| Crystal | Case | Method | Remark | (+5/+4) charge transition level above the VBM of amorphous In2O3 [eV] |
|---|---|---|---|---|
| vacant O site with 2 N occupying 2 adjacent O sites, near the amorphous HfO2/amorphous In2O3 interface | distance from interface 1 into the amorphous In2O3: 2.4 Å | HISS | one site in one model; one charge is only metastable; the defect moves or rebonds away from this site; a nearby site is lower; a lower state of another sort isn't counted; an unsure charge correction; the same calculation in HSE06 missed its lab check | 5.40 |